First-principles data

r2SCAN+SOC predicts that Ag substituting for Mg in BaMgZn2 (R-3m) (25% Ag) has a density of states within about 0.4 eV of the Fermi level of 0.634 states/eV per atom.
WC gives a neutral Au vacancy in Hf4AuGeN2 (P-6m2) (32-atom cell) a density of states within about 0.4 eV of the Fermi level of 0.434 states/eV per atom.
MS-B86bl predicts that La substituting for Ca in CaC6 (R-3m) (1 in 8) has a density of states within about 0.4 eV of the Fermi level of 0.200 states/eV per atom.
r2SCAN+rVV10 predicts that an O atom occupying a N lattice site (O_N) in calcium tungsten nitride (Ca3WN3) (P6_3/m) (substitution level 1/12) has a density of states within about 0.4 eV of the Fermi level of 0.468 states/eV per atom.